At the PBEsol+D3(BJ) level, P₂S₃ (space group #62) shows a calculated minimum vertical band gap of 0.744 eV.
According to HSE06 hybrid DFT, BaCaSr₂Zn₂Bi₄ (space group #8) (+3% biaxial strain in the (001) plane, other dimensions held) has a calculated minimum vertical band gap of 0.174 eV.
According to r2SCAN meta-GGA, Na4LiI5 (space group R-3m) (-1% biaxial strain in the (11-20) plane) has a calculated minimum vertical band gap of 4.556 eV.
At the HSE06 hybrid DFT level, ZnTa2O6 (space group C2) (-2.4% biaxial strain in the (001) plane) shows a calculated minimum vertical band gap of 5.809 eV. In the lab, unstrained ZnTa2O6 (Pbcn) shows a band gap of 4.36 eV.
At the r2SCAN meta-GGA level, SnSi₅ (space group #155) shows a calculated minimum vertical band gap of 0.969 eV.
At the HSE06 hybrid DFT level, Sc₃InAl₂N₆ (space group #38) (-1.2% uniaxial strain along [010]) shows a calculated minimum vertical band gap of 1.883 eV, a strain energy of 1.517 meV atom⁻¹ and a uniaxial stress σ (positive in tension) of -3.707 GPa.
At the r²SCAN+D3(BJ) level, Ti₂N₂BrI (space group #25) shows a calculated minimum vertical band gap of 0.180 eV.
At the HSE06 hybrid DFT level, beta-GeTe (at 2 GPa) shows a calculated minimum vertical band gap of 0.358 eV.
According to GAM, LiGeBiS₃ (space group #156) has a calculated minimum vertical band gap of 1.821 eV.
According to DD-PBE0, C4Cl3CoO4Si (space group R3) (+1.5% uniaxial strain along [11-20]) has a calculated minimum vertical band gap of 7.464 eV.
At the HSE06 hybrid DFT level, Ti₂SnSe₆ (space group #12) shows a calculated minimum vertical band gap of 0.841 eV.
According to RS-DDH, K2TlBr3 (space group Immm) has a calculated minimum vertical band gap of 5.567 eV.
According to vdW-DF-cx, TlCu3Se2 (space group C2/m) (+1.5% biaxial strain in the (001) plane) has a calculated minimum vertical band gap of 0.296 eV.
According to HSE06 hybrid DFT, Mg₃HgZnS₅ (space group #160) (+1% biaxial strain in the (11-20) plane) has a calculated minimum vertical band gap of 2.182 eV, a strain energy of 1.350 meV atom⁻¹ and a mean biaxial stress (tension positive) of 1.003 GPa.
At the evGW0@r²SCAN level, Sc₂In₂As₃F₃ (space group #5) shows a calculated minimum vertical band gap of 1.053 eV and a median energy of optical excitations of 3.644 eV.
At the DD-PBE0 level, CClN (space group I4mm) (at 1.5 GPa) shows a calculated minimum vertical band gap of 8.946 eV.
At the PBE0 level, C₁₀H₅Cl₂NO₂ (space group #2) (at 3 GPa) shows a calculated minimum vertical band gap of 4.357 eV.
At the GW (G0W0 from r²SCAN) level, C₆H₄ClNO (space group #4) shows a calculated minimum vertical band gap of 2.206 eV.
According to r²SCANh, Ag₂HgGeS₄ (space group #121) has a calculated minimum vertical band gap of 1.174 eV.
At the DD-r²SCANH level, ScAl₂GaN₄ (space group #65) shows a calculated minimum vertical band gap of 3.829 eV.
According to HSE06 hybrid DFT, W3CrO12 (space group Cm) has a calculated minimum vertical band gap of 2.296 eV.
At the DD-RSH-CAM level, SrNiSO₆ (space group #149) shows a calculated minimum vertical band gap of 3.939 eV.
At the HSE06@PBE level, Tl₃AsS₃ (space group #160) (-1.6% biaxial strain in the (0001) plane) shows a calculated minimum vertical band gap of 1.264 eV.
According to HSE06 hybrid DFT, In5AlGa2PAs7 (space group Pm) (-3% biaxial strain in the (100) plane) has a calculated minimum vertical band gap of 0.873 eV, a strain energy of 19.80 meV atom⁻¹ and a mean biaxial stress (tension positive) of -4.075 GPa.